Calculated properties

[Ru(C3H4N2)2(H2O)4]2+ in water, octahedral, singlet, ligand bound by 2 ring N, protonated at ring N ×2; ligand, in any protonation state: imidazole by ωB97M-V/SMD//B3LYP-D4 with 12 explicit outer waters => sum of IAO charges on the outer-shell water molecules 0.42 e
amorphous In-Zn oxide (In:Zn = 2:1), In atom (with a share of the trapped electrons; neighbours O at 2.08, 2.10, 2.17 and 2.27 Å; nearest metal In at 2.77 Å; 3.09 Å from the defect) at interstitial H (charge -1; as a hydroxyl; nearest metals Zn at 2.4 Å, Zn at 2.5 Å, In at 2.7 Å, In at 2.8 Å and In at 3.0 Å) by LAK ΔSCF on r²SCAN geometries (remark: not checked against measurements; a learned potential made the glass; metals trap two of the electrons, and in HSE06 such forms are almost never as stable as charge +1; includes a lasting rearrangement of the glass; without the cell's charged background, about 0.2 eV higher per unit of positive charge) => In 3d core-level binding energy shift relative to the In average in the defect-free film -0.41 eV
AlGa7As8 (F-43m), Sn at the Al position, atomically ordered alloy, growth limit most favourable to defect formation, tin and aluminum chemical potentials of 0 and -1.1 eV, respectively, measured from the elements by r²SCAN with HSE06 band edges + a hydrogenic model with r²SCAN's band mass (remark: not checked against measurements) => defect formation energy of the 0 charge state for EF at the valence band edge 0.97 eV
beta-Ga2O3 (C2/m), Pd on Ga's site, on the Ga site with 6 O neighbours at a mean 2.00 Å, net spin 0 μB at charge +1 and 1 μB at charge 0 by DD-r²SCAN (remark: from an extrapolated curve; such barriers missed their lab check, and real ones can be far lower) => classical barrier to electron trapping by the defect in charge state +1, from configuration-coordinate curves 0.45 eV
cubic Y2O3, Zr at the Y position, charge -1, on the Y site with 6 O at 2.25 to 2.33 Å, atom: Zr with 6 O at 2.11 to 2.74 Å, part of the defect by DFT-r2SCAN => QTAIM atomic charge of Zr in the ground state 1.79 e
hydroxyl-covered monoclinic HfO2(-111) with OH densities of 2.3 nm⁻² (terminal) and 2.3 nm⁻² (bridging), Zr atom (in C4H13N2OZr; bonded to O and 2 N, and to 2 O of the surface) of the adsorbed product of the step O-Zr(NMe2)3* + H2O → O-Zr(NMe2)2(OH)* + HNMe2 (earlier: Zr(NMe2)4 binds at O-H and loses NMe2 as HNMe2), adsorbed at a surface density of 0.76 × 10¹⁴ per cm² by HSE06 ΔSCF on r²SCAN+rVV10 geometries (remark: its lab check passed, but had no case like this; its calibration, in a metal, may not carry over; the product may have lower forms; less sure for a transition metal in a compound) => Zr 3d5/2 binding energy (referenced to the vacuum level of the adsorbate-free surface, calibrated to one measured line) 186.20 eV
gaseous SeBr3, name: selenium tribromide by binary-encounter-Bethe (BEB) theory on G0W0 levels//ωB97X-D3(BJ) (remark: not checked against measurements) => E(σ_max) for electron-impact ionization 59 eV
wet-etch step in which water, helped by H3PO4, breaks the Si-O bond of SiF3-OH in aqueous solution, 3 extra explicit H2O, [etchant] = 1 M, associative pathway by LC-ωPBE-D3(BJ)/SMD//B3LYP-D4 (remark: this method missed its lab check) => ΔGRC relative to isolated reactants (T = 25 °C) 7.6 kJ/mol, first transition-state free energy referenced to the reactants at infinite separation (silicon–oxygen bond formation, 25 °C) 40.8 kJ/mol, Gibbs energy change from the separated reactants to the first intermediate (adduct) at 25 °C 15.4 kJ/mol, free energy of the second transition state (2 hydrogen transfers) with respect to the isolated reactants at 25 °C 18.0 kJ/mol, Gibbs free energy of the second intermediate (adduct) relative to the separated reactants at 25 °C 6.7 kJ/mol, ΔG(separated reactants → adduct IM3) at 25 °C 13.2 kJ/mol
bare (100)-oriented germanium surface with asymmetric dimers in a primitive (2×2) pattern, reacted CH2 (inserted into a surface Ge-Ge bond), adsorbed at a surface density of 0.78 × 10¹⁴ per cm² by r²SCAN on r²SCAN+rVV10 geometries (remark: other products may be lower) => ΔE_vac relative to the adsorbate-free surface -0.18 eV
non-crystalline Ga-Zn oxide of metal composition Ga:Zn = 1:5, O atom (bonded to 4 Zn; 3.07 Å from the defect) at an O vacancy holding one H (charge +1; as H on metal; the missing O was bonded to 1 Ga and 2 Zn; nearest metals Ga at 1.7 Å, Zn at 1.9 Å, Zn at 2.1 Å, Ga at 3.2 Å and Zn at 3.2 Å) by DFT-r2SCAN (remark: not checked against measurements; a learned potential made the glass; without the cell's charged background, about 0.2 eV higher per unit of positive charge; with the core hole its sign may differ) => O 1s BE shift (initial state only) vs. mean O BE of the defect-free film 0.14 eV, initial-state ΔBE(O 1s) vs. the same atom without the defect 0.26 eV
orthorhombic Hf0.5Zr0.5O2(100) slab supported on non-crystalline SiO2, O vacancy with added N (charge +5; 1.0 Å into the amorphous SiO2 from the interface; nearest its centre are N at 0.0 Å, O at 1.2 Å and O at 1.3 Å) in a stack by PBEsol on HSE06 geometries (remark: atoms' shifts narrowly missed their lab check; one small model of the interface; the alloy is an ordered stand-in; includes a wider rearrangement of the stack; atoms move off their sites; the passivant doesn't stay bonded at the defect) => defect-induced initial-state O 1s CLS of a single atom at 1.2 Å from the centre of the defect 3.75 eV, defect-induced initial-state O 1s CLS of a single atom at 1.3 Å from the centre of the defect 4.39 eV, defect-induced initial-state Si 2p CLS of a single atom at 2.5 Å from the centre of the defect 2.23 eV, initial-state ΔBE(O 1s) due to the defect (single atom, lower ΔBE of 2 site types 2.6 Å from defect center) 1.04 eV, defect-induced chemical shift of the oxygen 1s binding energy (initial state, one atom, higher-valued of 2 environments at 2.6 Å from the defect centre) 1.66 eV, defect-induced initial-state O 1s CLS of a single atom at 2.7 Å from the centre of the defect 1.21 eV
wurtzite GaN (P63mc), Fe on Ga's site next to O on N's site, charge 0, spin 2, about Cs symmetry, nucleus: Ga with 4 N at 1.91 to 1.97 Å, 3.18 Å from the atom with the most spin, mean of 2 alike by PBEsol on HSE06 geometries => e²qQ/h for ⁶⁹Ga -9.83 MHz, spin density integrated over the atom's Voronoi cell 0.007 electrons
initially bare ZrN(100), after replacing 9.5 N per nm² by 3 F each, removal of one surface atom as ZrF2(g), 0.84 nm² cell by RPBE//r²SCAN+rVV10 (remark: not checked against measurements; a rebuilt layer, which a real surface needn't reach; an upper bound; its electronic state is in doubt) => lowest removal energy found among the sites, with any ligands supplied by the surface 4.02 eV
wurtzite AlN (P6_3mc), vacant N site complexed with B at the Al position, charge +2, spin 1/2, about Cs symmetry, nucleus: Al with 4 N at 1.88 to 1.91 Å, 3.0 Å from the atom with the most spin, mean of 2 alike by PBEsol on HSE06 geometries (remark: the sign means little, as η is near 1) => quadrupole coupling constant CQ(²⁷Al) -2.22 MHz
GaF3(01-12) at its fivefold site, reaction Ga(C2H5)* + F* + Zn(C2H5)2(g) → Ga(C2H5)2* + ZnF(C2H5)(g) at a top Ga atom (originally bonded to 5 F), A = 2.01 nm² per surface cell by ωB97M-V//r²SCAN+rVV10 (remark: not checked against measurements; a state may be metastable) => reaction energy of ligand uptake 0.89 eV
amorphous oxide with a metal composition of In:Ga:Zn = 5:1:6, O atom (of a hydroxyl; neighbours In at 2.18 Å (which has 5 O), In at 2.26 Å (6 O), In at 2.26 Å (6 O); H at 1.032 Å; 1.03 Å from the defect) at interstitial H (charge +1; as a hydroxyl; nearest metals In at 2.4 Å, Zn at 2.5 Å, In at 2.6 Å, In at 2.7 Å and In at 3.0 Å) by DFT-r2SCAN (remark: such values missed their lab check; a learned potential made the glass) => oxygen-17 quadrupolar coupling C_Q 4.40 MHz, EFG asymmetry parameter η 0.46
extra Fe atom in OSG (SiCOH) with a methyl group on every Si, charge state q = +1, electron chemical potential at midgap, average over the cells' most stable sites by DD-PBE0 on r²SCAN geometries (remark: not checked against measurements; the glass is a bond-switching model) => E_sol vs. isolated Fe atom -1.02 eV
rutile GeO2, Er at the Ge position by r²SCAN with HSE06 band edges + a polaron self-interaction correction (remark: this method missed its lab check on levels) => zero-phonon line energy E_ZPL for capture of an electron by the defect with charge 0 3.01 eV, structural relaxation energy after a defect of charge 0 captures an electron 1.14 eV, mean phonon energy Eph for capture of an electron by the 0 charge state 61 meV, S (Huang–Rhys, lower bound) for e⁻ capture at q = 0 18.7, classical activation energy for non-radiative electron capture by a centre of charge 0 0.77 eV, emission FWHM at 300 K for electron capture in charge state 0 0.68 eV
WF6 adsorption on the pristine WC(0001) slab with W termination, molecularly adsorbed at 1.14 per nm² by r²SCAN+rVV10 (remark: at best metastable, as a reacted form is lower in r2SCAN+rVV10) => surface deformation energy 0.25 eV, adsorbate deformation energy 2.84 eV, interaction energy of the strained adsorbate and surface in the distortion/interaction analysis -4.92 eV, non-local van der Waals contribution to the adsorption energy -0.53 eV
amorphous In-Ga-Zn oxide (In:Ga:Zn = 2:1:3), Zn atom (bonded to 4 O; 3.97 Å from the defect) at an O vacancy holding one H (charge -1; as H on metal; the missing O was bonded to 2 In, 1 Ga and 1 Zn; nearest metals In at 1.8 Å, In at 2.2 Å, Ga at 2.4 Å, Zn at 2.8 Å and Zn at 3.4 Å) by DFT-r2SCAN (remark: not checked against measurements; a learned potential made the glass; it may ionize in a larger cell; metals trap two of the electrons, and in HSE06 such forms are almost never as stable as charge +1; includes a lasting rearrangement of the glass; without the cell's charged background, about 0.2 eV higher per unit of positive charge; with the core hole its sign may differ) => Zn 1s BE shift (initial state only) vs. mean Zn BE of the defect-free film -0.04 eV, initial-state ΔBE(Zn 1s) vs. the same atom without the defect -0.05 eV
AlRu (Pm-3m), vanadium diffusion by exchange with a vacancy, on the Al sublattice, in a pair with one Al vacancy by RPBE on r²SCAN geometries (remark: the same calculation in r2SCAN missed its lab check; a lower, disordered structure isn't counted; a lower path may be missing; the vacancy wasn't relaxed in its final electronic state) => Ea for diffusion at constant cv 3.31 eV
interstitial O in amorphous In-Ga-Zn oxide (In:Ga:Zn = 2:3:1), charge 0, as a peroxide ion, with O bonded to Ga at 1.90 Å, In at 2.16 Å, and O bonded to Ga at 1.94 Å, Zn at 2.18 Å by DFT-r2SCAN (remark: a learned potential made the glass) => d_O–O 1.461 Å, maximum harmonic wavenumber ν̃_max of the defect atoms, host held fixed 882 cm⁻¹, average Bader charge of those O atoms -0.71 e
gas-phase ligand exchange Ti(N(CH3)2)3Cp + AlCl3 → Ti(N(CH3)2)3Cl + AlCpCl2 by PW6B95-D3(BJ)//ωB97X-D3(BJ) (remark: not checked against measurements; a lower saddle may exist; a far lower saddle may exist) => enthalpic barrier at 298 K from infinitely separated reactants along the singlet reaction path -3.1 kJ/mol
β-SiC, Li at the Si position, q = -1, 2 unpaired spins by DFT-PBEsol (remark: rough, as its electronic state depends on the k-points; sensitive to a small gap between the defect's levels) => Li self-force constant along the softest principal axis 4.2 eV/Å², on-site IFC of Li (intermediate axis) 4.4 eV/Å², on-site force constant of Li along the stiffest direction 7.2 eV/Å²